Computed values

the gas-phase reaction InH2(tBu) → InH3 + Me2C=CH2 by transition-state theory on CCSD(T)//PBE0-D3(BJ) (remark: not checked against measurements) → log10 of the high-pressure rate constant in s⁻¹ (200 °C) -4.5, log10 of the high-pressure rate constant in s⁻¹ (300 °C) -1.5, log10 of the high-pressure rate constant in s⁻¹ (400 °C) 0.7
amorphous In-Ga-Zn oxide (In:Ga:Zn = 1:3:2), O atom (bonded to 1 In and 2 Ga; 3.33 Å from the defect) at interstitial H (charge -1; as H on metal; nearest metals In at 1.8 Å, Ga at 2.7 Å, Ga at 2.7 Å, Zn at 2.8 Å and Zn at 2.9 Å) by r²SCAN (remark: such values missed their lab check; a learned potential made the glass; usually not the lowest form at this charge) → quadrupole coupling C_Q of ¹⁷O 4.72 MHz, field-gradient asymmetry η 0.80
the gas-phase dissociative ionization e⁻ + OsO2F → OsO2⁺ + F + 2 e⁻ by ωB97M-V//ωB97X-D3(BJ) (remark: not checked against measurements; spin-contaminated) → thermochemical threshold energy at 0 K 15.01 eV
amorphous multicomponent oxide with In, Ga and Zn cations in a mole ratio of 4:1:1, O atom (bonded to 1 In, 1 Ga and 1 Zn; 2.52 Å from the defect) at interstitial H (charge -1; as H on metal; nearest metals In at 1.9 Å, Zn at 2.0 Å, In at 2.0 Å, Ga at 3.2 Å and In at 3.5 Å) by HSE06 on r2SCAN geometries (remark: such values missed their lab check; a learned potential made the glass; usually not the lowest form at this charge) → quadrupole coupling C_Q of ¹⁷O 4.89 MHz